compound & symmetry & functional & reflectance at 450 nm [%] & reflectance at 550 nm [%] & reflectance at 633 nm [%] & reflectance at 650 nm [%] \\
\hline
LaCu2Si2 & I4/mmm & r²SCAN & 47 & 47 & 49 & 49 \\
Al2ScGe2 & P-3m1 & r²SCAN & 48 & 48 & 50 & 50 \\